## amorphous LaAlO3, Ge on La's site
hybrid DFT (HSE06) results
remark: this method failed its lab check; a learned potential made the glass
σ of ε(+1/0) − E_VBM over sites: 0.41 eV
σ of ε(0/-1) − E_VBM over sites: 0.29 eV
σ of ε(+1/-1) − E_VBM over sites: 0.33 eV